First-principles data

With r2SCAN+rVV10, we obtain for WCoSi (space group F-43m) a formation energy of 0.0 eV/atom.